Simulation summary

When In2ScAg2Pd [I4/mmm] is calculated with vdW-DF-cx (remark: doubtful: it includes the strain energy of another functional's geometry), the In2ScPd3–In2ScAg3 mixing energy (P4/mmm endmembers as reference) is -21.19 meV/atom.